DFT results

PBEsol gives the point defect Cu_Au (site 4 of 4) in Au8Ca3Si3 (space group P-1, triclinic) (site fraction 1/16) a unit cell dimension a of 4.463 angstrom, a length of lattice vector b of 8.205 angstrom, a c-axis lattice parameter of 8.407 angstrom, an average nearest-neighbor distance at the 11-coordinate dopant site of 2.837 angstrom and a relative change in volume per atom of -1.004 %. HSE06+D3 predicts that an isolated sheet of bismuth thiobromide (space group P21/m, monoclinic) (3L) has an electron affinity χ of 4.8 eV. r2SCAN predicts that FeCoScGe2 (space group I-4m2, tetragonal) has an elastic tensor component C33 of 250.0 GPa, an elastic tensor component C44 of 66.45 GPa, a Hill-averaged Poisson ratio of 0.295, a polycrystalline longitudinal sound velocity of 5.951 km/s, a shear sound speed (polycrystalline) of 3.210 km/s and an elastic Debye temperature θD of 435.9 K. rVV10 gives an isolated sheet of Th2S2SeH2 (space group R-3m, rhombohedral) (layer count 1) an electron affinity χ of 4.6 eV.